Computed values

Task: estimate the rigid-ion Morse (force field) result for anatase-type ZrO2 (#141) (under uniaxial strain of +1.5% in the [001] direction).
Answer: strain-induced change in total energy 1.781 meV per atom and uniaxial stress (tension positive) 2.672 GPa

Task: estimate the SevenNet-0 (machine-learned potential) result for Zn3GaAlO6 (R3m) (+3% uniaxial strain along [0001]).
Answer: strain-induced change in total energy 6.781 meV per atom and uniaxial stress (tension positive) 6.520 GPa